Simulation summary

Al, nitrogen interstitial defect, in the lowest form on its migration path by r2SCAN (remark: the same calculation in PBEsol missed its lab check) -> trace of the relaxation volume tensor 11.6 Å³
beta-Si3N4, titanium interstitial defect, in its lowest form at each charge by DD-r²SCAN (remark: not checked against measurements) -> V_rel (q = +1, EF = VBM) 2.9 Å³, relaxation volume in charge state +1 with the Fermi level at the conduction band minimum 5.1 Å³
MgO, magnesium divacancy (V_Mg–V_Mg), in its lowest form at each charge by DD-r²SCAN (remark: the pair may not be bound; not checked against measurements) -> V_rel (q = -3, EF = VBM) 10.5 Å³, relaxation volume in charge state -3 with the Fermi level at the conduction band minimum -20.6 Å³
Rh (Fm-3m), Ga on Rh's site next to a vacancy of Rh, in the lowest form on its migration path by PBEsol (remark: this method missed its lab check) -> trace of the relaxation volume tensor -4.3 Å³
diamond (C), helium interstitial defect, in the lowest form on its migration path by r2SCAN (remark: this method missed its lab check) -> relaxation volume in charge state 0 4.3 Å³
C54 TiSi2 (Fddd), Ag on Ti's site next to a vacancy of Ti, in the lowest form on its migration path by RPBE (remark: a rival form or path lies close; not checked against measurements) -> trace of the relaxation volume tensor 1.0 Å³
RuAl (Pm-3m), Ni on Ru's site by r2SCAN -> relaxation volume in a 216-site supercell -2.8 Å³, shortest defect–Al distance 2.59 angstrom, QTAIM charge of the Ni defect atom -1.05 e
Hf (#194), hydrogen interstitial defect, another low site, H next to 6 Hf, 2.23 Å from the nearest ideal Hf site by r2SCAN (remark: rough, from a coarse k-mesh) -> trace of the relaxation volume tensor 1.6 Å³
monoclinic HfO2 (#14), vacancy–tungsten complex (V_O–W_Hf), in its lowest form at each charge by HSE06 (remark: not checked against measurements) -> relaxation volume in charge state 0 -4.1 Å³
ZnGaInO4 (#10), fluorine–tin complex (F_i–Sn_Ga), with its cations ordered, in its lowest form at each charge by DD-r²SCAN (remark: not checked against measurements) -> relaxation volume in charge state 0 13.6 Å³, dE_f/dε for biaxial strain in the (001) plane, tension positive, q = 0 -205 meV/%, ∂E_form/∂ε for [100] uniaxial loading with free lateral relaxation, tensile strain positive, charge 0 -59 meV/%
Si2N2O (#36), germanium replacing silicon, in its lowest form at each charge by r2SCAN (remark: not checked against measurements) -> relaxation volume in charge state 0 4.3 Å³, dE_f/dε for biaxial strain in the (001) plane, tension positive, q = 0 -61 meV/%, ∂E_form/∂ε for [100] uniaxial loading with free lateral relaxation, tensile strain positive, charge 0 -27 meV/%
zinc-blende GaAs (F-43m), interstitial O, in its lowest form at each charge by r2SCAN -> relaxation volume in charge state 0 13.3 Å³, (dE_f/dε_∥)_min over orientations, (001) biaxial strain, tension positive, q = 0 -73 meV/%, upper bound over defect orientations of the formation energy change per unit tensile biaxial strain in the (001) plane, defect charge 0 -64 meV/%, strain sensitivity of the defect formation energy under [110] uniaxial tensile stress, signed minimum over orientations (q = 0) -71 meV/%, strain derivative of the defect formation energy for uniaxial stress along [110] (tensile strain positive), charge state 0, maximum over defect orientations 3 meV/%
wurtzite GaN (P63mc), Al on Ga's site next to F on N's site, in its lowest form at each charge by r2SCAN (remark: not checked against measurements) -> relaxation volume in charge state 0 3.8 Å³, dE_f/dε for biaxial strain in the (001) plane, tension positive, q = 0 26 meV/%, strain sensitivity of the defect formation energy under [100] uniaxial tensile stress, signed minimum over orientations (q = 0) -36 meV/%, strain derivative of the defect formation energy for uniaxial stress along [100] (tensile strain positive), charge state 0, maximum over defect orientations 87 meV/%
wurtzite AlN (P63mc), C on Al's site, in its lowest form at each charge by DD-r²SCAN (remark: not checked against measurements) -> V_rel (q = +1, EF = VBM) -12.4 Å³, relaxation volume in charge state +1 with the Fermi level at the conduction band minimum -5.4 Å³, biaxial strain coefficient of the formation energy ((001) plane, tensile strain positive) in charge state +1, Fermi energy at the valence-band maximum 363 meV/%, linear coefficient of E_f(ε) for uniaxial stress in the [100] direction, ε > 0 in tension, charge state +1, εF at the VBM 129 meV/%
4H-SiC (#186), beryllium replacing carbon, in its lowest form at each charge by r2SCAN (remark: not checked against measurements) -> V_rel (q = -1, EF = VBM) 9.9 Å³, relaxation volume in charge state -1 with the Fermi level at the conduction band minimum 9.5 Å³, biaxial strain coefficient of the formation energy ((001) plane, tensile strain positive) in charge state -1, Fermi energy at the valence-band maximum -190 meV/%, rate of change of the formation energy with uniaxial-stress tensile strain along [100], q = -1, Fermi energy at the valence band edge, lowest value over orientations -89 meV/%, upper limit over orientations of the formation energy vs. tensile strain slope, uniaxial stress along [100], charge -1, Fermi energy at the valence band edge -49 meV/%
anatase (TiO2), nitrogen interstitial defect, in the lowest form on its migration path by r2SCAN (remark: not checked against measurements) -> V_rel (q = +3, EF = VBM) 13.9 Å³, relaxation volume in charge state +3 with the Fermi level at the conduction band minimum 12.3 Å³
B20 CoSi (P213), Sb on Co's site by PBEsol (remark: not checked against measurements) -> trace of the relaxation volume tensor 16.0 Å³, biaxial strain coefficient of the formation energy, (001) plane, tensile strain positive -293 meV/%, dE_f/dε (uniaxial stress ∥ [100], tensile ε > 0) -105 meV/%
Si, germanium-vacancy complex (V_Si–Ge_Si), in its lowest form at each charge by DD-r²SCAN -> V_rel (q = +1, EF = VBM) -6.3 Å³, relaxation volume in charge state +1 with the Fermi level at the conduction band minimum -9.0 Å³, lower bound over defect orientations of the formation energy change per unit tensile biaxial strain in the (001) plane, charge +1, Fermi level at VBM 24 meV/%, maximum dE_f/dε over defect orientations for biaxial tensile strain in the (001) plane, q = +1, EF at the VBM 61 meV/%, rate of change of the formation energy with uniaxial-stress tensile strain along [110], q = +1, Fermi energy at the valence band edge, lowest value over orientations -22 meV/%, upper limit over orientations of the formation energy vs. tensile strain slope, uniaxial stress along [110], charge +1, Fermi energy at the valence band edge 63 meV/%
fluorite-type CoSi2 (#225), vacancy–zirconium complex (V_Co–Zr_Co), in the lowest form on its migration path by PBEsol (remark: a rival form or path lies close; not checked against measurements) -> trace of the relaxation volume tensor 11.5 Å³
Ni3Si (#221), chlorine replacing silicon by r2SCAN -> relaxation volume in a 216-site supercell 6.7 Å³, shortest defect–Ni distance 2.54 angstrom, QTAIM charge of the Cl defect atom -0.60 e
Ru, boron interstitial defect, in the lowest form on its migration path by PBEsol (remark: this method missed its lab check) -> trace of the relaxation volume tensor 8.6 Å³
HfSiO4 (#141), hydrogen–boron complex (H_i–B_Si), in its lowest form at each charge by DD-r²SCAN (remark: the pair may not be bound; not checked against measurements) -> V_rel (q = -2, EF = VBM) 3.1 Å³, relaxation volume in charge state -2 with the Fermi level at the conduction band minimum -4.7 Å³, biaxial strain coefficient of the formation energy ((001) plane, tensile strain positive) in charge state -2, Fermi energy at the valence-band maximum -7 meV/%, rate of change of the formation energy with uniaxial-stress tensile strain along [100], q = -2, Fermi energy at the valence band edge, lowest value over orientations -33 meV/%, upper limit over orientations of the formation energy vs. tensile strain slope, uniaxial stress along [100], charge -2, Fermi energy at the valence band edge 27 meV/%
hexagonal La2O3 (#164), sodium interstitial defect, in the lowest form on its migration path by HSE06 (remark: not checked against measurements) -> V_rel (q = +1, EF = VBM) 6.8 Å³, relaxation volume in charge state +1 with the Fermi level at the conduction band minimum 7.6 Å³
quartz (SiO2) (#154), boron interstitial defect, in the lowest form on its migration path by r2SCAN (remark: a rival form or path lies close; not checked against measurements) -> V_rel (q = +3, EF = VBM) -7.2 Å³, relaxation volume in charge state +3 with the Fermi level at the conduction band minimum 37.5 Å³
Cu (#225), iodine interstitial defect, most stable site, I takes a site of Cu and pushes that atom out, I next to 13 Cu, host Cu displaced off the lattice sites by r2SCAN (remark: rough, from a coarse k-mesh) -> trace of the relaxation volume tensor 38.3 Å³
ZrSi2 (#63), substitutional Cl (Cl_Zr) in the off-centre configuration by r2SCAN -> relaxation volume in a 216-site supercell 11.3 Å³, shortest defect–Si distance 2.15 angstrom, Cl defect-atom offset from the site center, Δr 1.27 angstrom, QTAIM charge of the Cl defect atom -0.87 e
Nb (Im-3m), Si on Nb's site next to a vacancy of Nb, in the lowest form on its migration path by r2SCAN (remark: the same calculation in PBEsol missed its lab check) -> trace of the relaxation volume tensor -13.9 Å³
zinc-blende Si0.5Ge0.5 (#216), fluorine–vacancy complex (F_i–V_Ge), an ordered alloy, in its lowest form at each charge by DD-r²SCAN (remark: not checked against measurements) -> V_rel (q = -2, EF = VBM) -2.3 Å³, relaxation volume in charge state -2 with the Fermi level at the conduction band minimum 3.0 Å³, lower bound over defect orientations of the formation energy change per unit tensile biaxial strain in the (001) plane, charge -2, Fermi level at VBM 13 meV/%, maximum dE_f/dε over defect orientations for biaxial tensile strain in the (001) plane, q = -2, EF at the VBM 18 meV/%, rate of change of the formation energy with uniaxial-stress tensile strain along [110], q = -2, Fermi energy at the valence band edge, lowest value over orientations -32 meV/%, upper limit over orientations of the formation energy vs. tensile strain slope, uniaxial stress along [110], charge -2, Fermi energy at the valence band edge 49 meV/%
ZrSi (#63), zirconium self-interstitial, having pushed one Si off its site by r2SCAN -> relaxation volume in a 192-site supercell 34.5 Å³, shortest defect–Si distance 2.49 angstrom, QTAIM charge of the Zr defect atom 0.65 e
ZnTe (F-43m), Te vacancy at the coherent twin boundary on (111), a rotation twin, charge 0 by r2SCAN -> V_rel (far from the fault) -13.5 Å³
monoclinic ZrO2, tungsten replacing zirconium, in its lowest form at each charge by HSE06 (remark: not checked against measurements) -> V_rel (q = +2, EF = VBM) -4.6 Å³, relaxation volume in charge state +2 with the Fermi level at the conduction band minimum -5.7 Å³, biaxial strain coefficient of the formation energy ((001) plane, tensile strain positive) in charge state +2, Fermi energy at the valence-band maximum 178 meV/%, linear coefficient of E_f(ε) for uniaxial stress in the [100] direction, ε > 0 in tension, charge state +2, εF at the VBM 99 meV/%
CaSi (Cmcm), C on Si's site by r2SCAN -> relaxation volume in a 192-site supercell -18.7 Å³, shortest defect–Si distance 1.99 angstrom, C defect-atom offset from the site center, Δr 0.33 angstrom, QTAIM charge of the C defect atom -2.38 e